crystal & symmetry & system & method & remark & result \\
\hline
tetragonal La$_{2}$O$_{2}$Te (lanthanum oxytelluride) & I4/mmm & (001) in-plane biaxial strain of -2% & HSE06 & - & calculated band-gap energy 2.88 eV \\
MnFe2Pd3 & P4/mmm & +4.5% shear strain between [001] and [100] & PBE & - & magnetic moment 1.82 μB per atom \\
rhombohedral ordered Mg$_{0.2}$Zn$_{0.8}$S & R3m & - & PBE & - & hole eff. mass (directional harmonic avg.) 0.473 m_e \\
BiTeI (bismuth telluroiodide) & - & isolated sheet, isotropic in-plane strain of +1% & MACE-MPA-0 (machine-learned potential) & - & softest optical mode frequency at q = 0 (negative if unstable) 63.25 1/cm \\
YAlGe & Cmcm & - & SCAN & - & electronic density of states near the Fermi level (within about 0.2 eV) 0.255 states/eV per atom \\
cubic Zr$_{4}$Co$_{7}$Ge$_{6}$ & Im$\bar{3}$m & -0.5% [001] uniaxial strain & MACE-MPA-0 (machine-learned potential) & - & energy difference ΔE with respect to the unstrained lattice 0.236 meV atom⁻¹; tension-positive uniaxial stress -1.052 GPa \\
Al2PSb & R3m & at 4 GPa & GW (G0W0@PBEsol) & - & calculated band-gap energy 0.91 eV \\
cubic Rb$_{2}$AgInBr$_{6}$ & Fm$\bar{3}$m & fixed Cs$_{2}$AgInBr$_{6}$ cell & PBEsol & doubtful & polycrystalline shear modulus in the Voigt-Reuss-Hill approximation 5.67 GPa; Young's modulus (Voigt–Reuss–Hill average) 15.86 GPa; elastic stiffness coefficient c$_{11}$ 30.91 GPa; elastic stiffness coefficient c$_{12}$ 23.96 GPa; elastic stiffness coefficient c$_{44}$ 7.87 GPa; ν$_{VRH}$ 0.399 \\
tetragonal Ta$_{4}$BC & I422 & [001]–[100] shear strain: +4.5% & r²SCAN & - & electronic density of states near the Fermi level (within about 0.2 eV) 0.452 states/eV per atom; energy difference ΔE with respect to the unstrained lattice 13.60 meV atom⁻¹; shearing stress (τ) 7.412 GPa \\
TiAl2 & Fm-3m & on the lattice of PtAl2 & PBE & - & softest optical mode frequency at q = 0 (negative if unstable) 287.7 1/cm \\
tetragonal In$_{2}$AlAs$_{3}$ & I$\bar{4}$m2 & - & r²SCAN & - & volume 26.5 Å3/atom \\
rhombohedral ordered Al$_{0.5}$In$_{0.5}$N & R$\bar{3}$m & - & SCAN & - & volume 10.4 Å3/atom \\